{"formula": "otherwise clean (10-10)-oriented InN surface", "case": "reaction H2O(g) + H* → OH* + H2(g) (exchange with a surface group; the molecule's H atom bonds to the surface group's H atom, and the rest of the molecule stays on the surface) at a surface In atom, A = 1.61 nm² per surface cell", "xc": "r2SCAN+rVV10", "remark": "not checked against measurements", "adsorption energy of the reactant before it reacts (negative values mean binding) [eV]": -0.92, "net reaction energy including product desorption, from separated reactants to separated products [eV]": -0.40, "pre-desorption reaction energy, from separated reactants to adsorbed products [eV]": -0.49, "E_des of the gaseous product [eV]": 0.10}
{"formula": "amorphous Si3N4 with 4.3 NH2/nm² and 4.3 NH/nm²", "case": "band of the rock of NH2 bonded to Si (mixed with the motion of the slab's own bonds; Si-N stretch of NH2 bonded to Si; the lower in wavenumber of 2 such; 4 modes per cell) at the reacting site before the step N-H* + HfCl4 → N-HfCl3* + HCl, in-plane cell area of 1.2 nm²", "xc": "rev-vdW-DF2", "remark": "such values missed their lab check in r2SCAN+rVV10; one small patch, and a learned potential made the glass", "intensity-weighted centroid of the harmonic frequencies [cm⁻¹]": 848}
{"formula": "clean Cu2O(111) surface", "case": "Si atom (in H8NSi3; bonded to 3 H and N, and to Cu of the surface) of reacted trisilylamine (split into H8NSi3 (on Cu and O) and H (on Cu)), θ = 0.81 nm⁻²", "xc": "r2SCAN+rVV10", "remark": "another termination may be more stable; the surface is metastable, as it has a lower form; other products may be lower", "shortest Si–H bond length [Å]": 1.47, "distance from Si to its farthest bonded H neighbor [Å]": 1.57, "silicon–nitrogen bond length [Å]": 1.72, "adsorbate–surface Si–Cu bond length [Å]": 2.81, "height z (z = 0 at the top heavy atom of the adsorbate-free surface) [Å]": 1.9}
{"formula": "amorphous In-Ga-O with In:Ga = 2:1", "case": "O atom (neighbours Ga at 1.89 Å (which has 4 O), In at 2.25 Å (6 O), In at 2.26 Å (6 O), In at 2.36 Å (6 O)), quenched structure 8, no defects, broadening of 1 eV, energy axis shifted so the ZnO peak matches experiment", "xc": "LAK with a full core hole on r2SCAN geometries", "remark": "such values missed their lab check; a learned potential made the glass", "X-ray absorption onset E_onset at the O K edge (0.25 Mb criterion) [eV]": 532.24, "spectral centroid E_c of the oxygen K-edge absorption in the range 528 to 548 eV [eV]": 537.81, "position of the 1st of 3 absorption peaks at the O K edge [eV]": 534.0, "energy of the 2nd of 3 peaks in the O K-edge XANES [eV]": 536.5, "hν at O K-edge XAS peak 3 of 3 [eV]": 538.1}
{"formula": "bare α-quartz SiO2(0001), closed by siloxane bridges", "case": "reaction Sn(NMe2)4 → Sn(NMe2)3* + NMe2* (dissociative adsorption), A = 1.44 nm² per surface cell", "xc": "r2SCAN+rVV10", "remark": "another bond may react more easily; may be largely strain", "length of the newly formed Sn-O bond in the product [Å]": 2.00, "length of the newly formed N-Si bond in the product [Å]": 1.70}
{"formula": "monoclinic ZrO2", "sg": "P21/c", "case": "Ge on Zr's site next to Hf on Zr's site, charge -2, atom: Hf with 7 O at 2.05 to 2.26 Å, part of the defect", "xc": "r2SCAN meta-GGA", "ground-state partial charge on hafnium from Bader analysis [e]": 2.64}
{"formula": "amorphous Ga-Zn-O with Ga:Zn = 1:2", "case": "Ga atom (bonded to 4 O; 3.22 Å from the defect) at interstitial H (charge +1; as a hydroxyl; nearest metals Zn at 2.3 Å, Zn at 2.4 Å, Ga at 2.6 Å, Zn at 2.7 Å and Zn at 3.1 Å)", "xc": "HSE06 on r2SCAN geometries", "remark": "such values missed their lab check; a learned potential made the glass; includes a lasting rearrangement of the glass; the sign means little, as η is near 1", "⁷¹Ga NMR quadrupolar coupling parameter C_Q [MHz]": -26.6}
{"formula": "ZrSi2", "sg": "Cmcm", "case": "Mn on Zr's site, rich limits set by the pure elements or spontaneous vacancies, ignoring other compounds", "xc": "PBEsol on r2SCAN geometries", "remark": "not checked against measurements", "solution energy of Mn under Zr-rich conditions, relative to bulk Mn [eV]": 3.00, "solution energy of Mn under Si-rich conditions, relative to bulk Mn [eV]": 0.73}
{"formula": "gas-phase proton-transfer reaction TaH2Br3 + H2 → TaH3Br2 + HBr", "xc": "transition-state theory with Eckart tunneling on ωB97M-V//ωB97X-D3(BJ)", "remark": "this method missed its lab check on rates", "log10(k_∞/cm³ molecule⁻¹ s⁻¹) at 100 °C": -29.9, "log10(k_∞/cm³ molecule⁻¹ s⁻¹) at 200 °C": -25.9, "log10(k_∞/cm³ molecule⁻¹ s⁻¹) at 300 °C": -23.3, "log10(k_∞/cm³ molecule⁻¹ s⁻¹) at 400 °C": -21.5}
{"formula": "interfacial P in the Ru(0001)/two-layer graphene coincidence supercell", "case": "substitution at the most open Ru site, coverage one solute per 0.82 nm², 13:16 surface-cell coincidence, twist 13.9°, graphene strained -1%/-1%", "xc": "r2SCAN+rVV10", "remark": "not checked against measurements; an idealized interface, with no sites tried inside the graphene", "dopant or impurity segregation energy, bulk Ru substitutional site as zero (negative if trapped) [eV]": -1.89}
{"formula": "a-InGaZnO4 terminated by OH at an areal density of 6.9 nm⁻²", "case": "band of the Ga-O stretch of O bonded to Ga and Si (mixed with the Si-O stretch of O bonded to Ga and Si; 2 modes per cell) at the reacting site after the step O-H* + O-SiH2(NEt2)* → (O)2SiH2* + HNEt2 (earlier: SiH2(NEt2)2 binds at O-H and loses NEt2 as HNEt2), in-plane cell area of 1.2 nm²", "xc": "rev-vdW-DF2", "remark": "not checked against measurements; one small patch, and a learned potential made the glass; the product may have lower forms", "out-of-plane IR intensity per cell [km/mol]": 15}
{"formula": "amorphous In-Ga-Zn-O (In:Ga:Zn = 1:4:1)", "case": "O atom (bonded to 3 Ga; 2.62 Å from the defect) at interstitial H (charge +1; as a hydroxyl; nearest metals Ga at 2.4 Å, Ga at 2.4 Å, Ga at 2.7 Å, In at 3.1 Å and Ga at 3.1 Å)", "xc": "LAK on r2SCAN geometries", "remark": "such values missed their lab check; a learned potential made the glass", "¹⁷O NMR quadrupolar coupling parameter C_Q [MHz]": 4.18}
{"formula": "HCOOH* → CHOH* + O* on Ru(0001) precovered with 5.9 CH3/nm²", "case": "in-plane cell area 1.02 nm²", "xc": "harmonic transition-state theory on RPBE//rev-vdW-DF2", "remark": "an adsorbed state may be short-lived", "log10 of the reverse reaction rate per site in s⁻¹ at unit coverages and 300 °C": 5.1}
{"formula": "interstitial O near the interface of Al2O3 on Al0.25Ga0.75N(0001)", "case": "5.9 Å into the Al0.25Ga0.75N from interface 1, the Ga face, (0001), of Al0.25Ga0.75N against Al2O3, bonded to 1 Al + 3 Ga at charge +2, bonded to 1 Al + 2 Ga at charge -2", "xc": "TASK", "remark": "one site in one model; includes a wider rearrangement of the stack; the defect moves or rebonds away from this site; the same calculation in HSE06 missed its lab check", "effective correlation energy U_eff at charge state +1 [eV]": -0.12, "effective correlation energy U_eff at charge state 0 [eV]": 1.88}
{"formula": "amorphous In-Ga-O with In:Ga = 1:5", "case": "O atom (bonded to 1 In and 2 Ga; 2.77 Å from the defect) at an O vacancy (charge +2; the missing O was bonded to 3 Ga; nearest metals Ga at 1.6 Å, Ga at 2.0 Å, Ga at 2.1 Å, In at 2.9 Å and Ga at 3.6 Å)", "xc": "r2SCAN meta-GGA", "remark": "not checked against measurements; a learned potential made the glass; without the cell's charged background, about 0.2 eV higher per unit of positive charge; with the core hole its sign may differ", "initial-state chemical shift of the O 1s binding energy from its mean in the defect-free film [eV]": 0.15, "initial-state O 1s core-level shift (CLS) from the same atom's binding energy in the pristine structure [eV]": -0.01}
{"formula": "the transition state of the gas-phase protolysis GeH4 + CH3C(O)OH → GeH3OC(CH3)(O) + H2", "case": "singlet path", "xc": "ωB97X-D3(BJ)", "H–H bond-forming distance [Å]": 0.95, "Mayer bond order of the forming H-H bond": 0.52}
{"formula": "V_In near the Al2O3/In-terminated InP(001) interface", "case": "interface 1, upper (001) surface of InP, cation-terminated, adjoining Al2O3: site 3.5 Å within InP, bonded to 4 P", "xc": "HISS", "remark": "one site in one model; the defect moves or rebonds away from this site; the same calculation in HSE06 missed its lab check", "thermodynamic charge transition level ε(+1/0) referenced to the InP valence band maximum [eV]": 1.44, "thermodynamic charge transition level ε(0/-3) referenced to the InP valence band maximum [eV]": 1.65}
{"formula": "amorphous In-Ga-Zn-O (In:Ga:Zn = 1:3:6)", "case": "O atom (bonded to 2 Ga and 1 Zn; 2.65 Å from the defect) at an O vacancy with one H 3.7 Å away (charge -1; as H on metal; the missing O was bonded to 1 Ga and 3 Zn; the metals nearest to the vacant site are Ga at 1.3 Å, Ga at 1.7 Å, Zn at 2.3 Å, Zn at 3.3 Å and Zn at 3.4 Å)", "xc": "HSE06 on r2SCAN geometries", "remark": "such values missed their lab check; a learned potential made the glass; metals trap two of the electrons, and in HSE06 such forms are almost never as stable as charge +1", "¹⁷O NMR quadrupolar coupling parameter C_Q [MHz]": 4.33}
{"formula": "the aqueous cleavage of the Ti-O bond of Ti(OH)3-OTi(OH)3 (a cluster model of TiO2) by acid hydrolysis with H3O⁺", "case": "no further explicit waters, etchant at 1 mol/L, hydrolysis", "xc": "ωB97M-V/SMD//B3LYP-D4", "remark": "this method missed its lab check; the change with temperature is unreliable; the metal has fewer neighbors than in many solids, so may react far more easily than its film; the metal may hold too few waters; with so few waters the barrier may be far off; ωB97M-V's barriers on metals are below measured ones; forms with a further bridge, which can be much lower, were left out", "overall free-energy barrier ΔG‡ (80 °C, largest climb from the reactants or any earlier minimum) [kJ/mol]": 52.4, "common logarithm of the transition-state theory (TST) rate per bond per second in 1 molar etchant at 80 °C": 5.1, "overall free-energy barrier ΔG‡ (160 °C, largest climb from the reactants or any earlier minimum) [kJ/mol]": 52.6, "common logarithm of the transition-state theory (TST) rate per bond per second in 1 molar etchant at 160 °C": 6.6}
{"formula": "wurtzite GaN", "sg": "P6_3mc", "case": "defect pair of a Sc-for-Ga substitution and a native N interstitial, charge +1, spin 1, about Cs symmetry, nucleus: N with 1 N at 1.26 Å, 1 Ga at 1.93 Å and 1 Sc at 2.12 Å, part of the defect and with the most spin", "xc": "DD-PBE0 on HSE06 geometries", "¹⁴N isotropic hyperfine coupling constant [MHz]": 9.88, "nitrogen-14 anisotropic hyperfine parameter (A∥ − a)/2 [MHz]": -11.7, "e²Qq/h (¹⁴N) [MHz]": -0.77, "net spin within the atom's Voronoi cell [electrons]": 0.844}
{"formula": "SiH2Cl adsorbed on Si-terminated NbSi2(10-12) precovered with 3.9 N(CH3)2 per nm²", "case": "1.53 nm² cell", "xc": "rev-vdW-DF2", "total net Bader charge summed over the adsorbate atoms [e]": -0.68, "work function shift upon adsorption [eV]": 0.18, "maximum harmonic vibrational wavenumber of the adsorbate [cm⁻¹]": 1612}
{"formula": "diamond-cubic Ge", "sg": "Fd-3m", "case": "defect pair of Si on a lattice site and interstitial Li, at the measured lattice, charge +1, C2v symmetry, atom: the defect's Li, with 9 Ge and 1 Si as neighbours", "xc": "r2SCAN meta-GGA", "single-atom spring constant k_max along the stiffest direction with all other atoms clamped [eV/Å²]": 3.30, "intermediate principal value of the onsite force-constant tensor Φ_ii (all other atoms clamped) [eV/Å²]": 3.17, "minimum principal value of the onsite force-constant tensor Φ_ii (all other atoms clamped) [eV/Å²]": 3.15}
{"formula": "a-Si2N2O with 1.7 NH2/nm², 3.4 OH/nm² and 3.4 NH/nm²", "case": "O atom (bonded to H and C; donating an H bond to O) of intact adsorbed hexafluoroacetylacetone (enol), θ = 0.85 nm⁻²", "xc": "HSE06 ΔSCF on r2SCAN+rVV10 geometries", "remark": "its lab check passed, but had no case like this; one small patch, and a learned potential made the glass; the surface is metastable, as it has a lower form; at best metastable, as a reacted form is lower", "O 1s core-level binding energy (CLBE, from the surface's pre-adsorption vacuum level, aligned to one measured peak) [eV]": 537.82, "XPS chemical shift of O 1s from the substrate component [eV]": 1.50}
{"formula": "the reaction OCHC(C)CHO* → CCCHO* + HCO* on Ir(100)", "xc": "RPBE//rev-vdW-DF2", "remark": "not checked against measurements", "reaction energy at infinite separation of the adsorbed species [eV]": 0.30}